Within DFT (PBEsol), Co2GeSi [#4] is found to have an a-axis length of 4.481 angstrom, a cell length b of 4.474 angstrom, a length of lattice vector c of 8.958 angstrom, a crystal density of 8.085 g/cm^3, a mean nearest-neighbor separation of 2.319 angstrom and an angle β between the conventional lattice vectors a and c of 90.13 °.
Sn5SbAs6 [Cm] (+1% biaxial strain in the (100) plane) was studied in DFT (PBE), where its a-axis length equals 7.260 angstrom, its cell length b equals 12.17 angstrom, its length of lattice vector c equals 7.948 angstrom, its crystal density equals 6.090 g/cm^3, its mean nearest-neighbor separation equals 2.708 angstrom and its shortest bond length from Sb to its first coordination sphere equals 2.688 angstrom.
Within DFT (PBE), Mn2Co4HgGe [R-3m] is found to have an a-axis length of 4.127 angstrom, a length of lattice vector c of 20.51 angstrom, a crystal density of 10.19 g/cm^3 and a mean nearest-neighbor separation of 2.440 angstrom.
Within DFT (PBE), Y2CrMnO6 [#187] is found to have an a-axis length of 3.545 angstrom, a length of lattice vector c of 11.66 angstrom, a crystal density of 4.979 g/cm^3 and a mean nearest-neighbor separation of 2.012 angstrom.
Within DFT (PBEsol), NiSn [#62] (under uniaxial strain of -1.5% in the [001] direction) is found to have an a-axis length of 5.924 angstrom, a cell length b of 3.815 angstrom, a length of lattice vector c of 5.699 angstrom, a crystal density of 9.148 g/cm^3, a mean nearest-neighbor separation of 2.529 angstrom and a shortest bond length from Sn to its first coordination sphere of 2.529 angstrom.
TaNbO5 [#25] ((001)-plane biaxial strain: +2%) was studied in DFT (PBE), where its a-axis length equals 3.926 angstrom, its cell length b equals 7.540 angstrom, its length of lattice vector c equals 6.165 angstrom, its crystal density equals 6.439 g/cm^3, its mean nearest-neighbor separation equals 1.948 angstrom and its shortest bond length from O to its first coordination sphere equals 1.888 angstrom.
WC-type tungsten mononitride (under uniaxial strain of +1.6% in the [1-100] direction) was studied in DFT (PBE), where its a-axis length equals 2.904 angstrom, its length of lattice vector c equals 2.891 angstrom, its crystal density equals 15.70 g/cm^3, its mean nearest-neighbor separation equals 2.204 angstrom, its shortest bond length from W to its first coordination sphere equals 2.204 angstrom and its maximum distance from W to its first-shell neighbors equals 2.217 angstrom. When unstrained WN (MoC type, hexagonal, P-6m2) is measured, a = 2.899, c = 2.832 Å. When unstrained WN (hexagonal, P-6m2) is measured, the density is 15940 kg/m³.
Within DFT-LDA, Cu3Zn [#166] is found to have an a-axis length of 2.541 angstrom, a length of lattice vector c of 24.56 angstrom, a crystal density of 9.283 g/cm^3 and a mean nearest-neighbor separation of 2.500 angstrom.